First-principles data

r2SCAN with spin-orbit coupling gives the bismuth magnesium cadmium telluride Bi2Mg16Cd7Te23 [P1] a CB-edge spin splitting Δ_c from r2SCAN of 298 meV, a linear-in-k spin-splitting parameter of the conduction band edge from r²SCAN of 1.36 eV Å, a Rashba contribution to the spin texture at the conduction band edge (r2SCAN) of 0.00 %, a proportion of conduction band edge spin polarization along one axis, r2SCAN meta-GGA of 55 %, an overall single-axis fraction of the CBM spin texture (r2SCAN) of 55 % and a valley splitting Δ_v of the valence band edge at the r²SCAN level of 0.000 meV.